{"compound": "SiGe2N4", "space_group": "P21/m", "method": "GGA-PBE", "G_H [GPa]": 89.92, "VRH-averaged elastic modulus E [GPa]": 233.6, "mixing enthalpy with respect to P63/m Ge₃N₄ and P63/m Si₃N₄ [meV/atom]": 9.066}
{"compound": "PtCu₂(112̄0) surface", "space_group": "P3̄m1, trigonal", "system": "5.4 Å thick", "method": "LDA (VWN)", "remark": "doubtful: it includes the strain energy of another functional's geometry", "surface energy γ [J/m^2]": 2.25}
{"compound": "La₃LuZr₄O₁₄", "space_group": "R3̄m, rhombohedral", "method": "GGA-PBEsol", "K_0 [GPa]": 171}
{"compound": "ZrTi₂N₃", "space_group": "P3̄m1, trigonal", "method": "GGA-PBE", "density of states within about 0.4 eV of the Fermi energy [states/eV per atom]": 0.376}
{"compound": "ordered W₀.₇₅Mo₀.₂₅Si₂(010) surface", "space_group": "Cmmm, orthorhombic", "system": "7.9 Å thick", "method": "DFT-LDA", "calculated bandgap energy [eV]": 0.00}
{"compound": "MgSiAs₂ (magnesium silicon arsenide)", "system": "(112̄0)-oriented film, film thickness ~10 Å, plane indexed on the ordered lattice, P replacing the outermost As atoms", "method": "HSE06 hybrid DFT", "calculated smallest direct gap [eV]": 1.047}
{"compound": "VSe₂ (vanadium diselenide)", "space_group": "P3̄m1, trigonal", "system": "nanosheet, 1-layer slab", "method": "PBE+D3(BJ)", "remark": "not the ground state", "density of states within about 0.2 eV of the Fermi energy [states/eV per atom]": 0.526, "spin polarization near the Fermi level [%]": -15.09, "maximum local spin moment [μ_B]": 0.583}
{"compound": "MoAsBr", "system": "Cl substituting for Br in a sheet, 1 in 12", "method": "HSEsol", "calculated maximum gap around the Fermi energy [eV]": 1.522, "calculated gap between the highest occupied and lowest unoccupied levels [eV]": 1.522}
{"compound": "InGaAlP₃", "space_group": "P3m1, trigonal", "method": "GGA-PBEsol", "hole eff. mass (directional harmonic avg.) [m_e]": 0.220}
{"compound": "Hf₂ZrSnSe₈", "system": "nanosheet", "method": "GGA-PBEsol", "enthalpy of mixing from the two-dimensional end members HfZrSe₄ and HfSnSe₄ of the same structure type [meV/atom]": 13.28}
{"compound": "Sb4S3Te2Se", "space_group": "Pm", "method": "r2SCAN+D3(BJ)", "hole eff. mass (directional harmonic avg.) [m_e]": 0.625, "mixing enthalpy with respect to P21/m Sb₄S₃Se₃ and P21/m Sb₄S₃Te₃ [meV/atom]": 4.625}
{"compound": "CsTlClI", "space_group": "P4mm, tetragonal", "method": "DFT-LDA", "calculated smallest direct gap [eV]": 2.475}